Simulation summary

With PBEsol, we obtain for the band of the rock of CH3 bonded to N (the higher in wavenumber of 2 such; one mode per cell) at the reacting site after the step O-HfCl3* + Me2NNH2 → O-HfCl2(NHNMe2)* + HCl (earlier: HfCl4 binds at O-H and loses Cl as HCl) on α-cristobalite SiO2(101) with 4.9 single silanols per nm² (1.6 nm² cell) (remark: not checked against measurements; the product may have lower forms) an absolute IR intensity A per cell (E-field perpendicular to the surface) of 2.6 km/mol.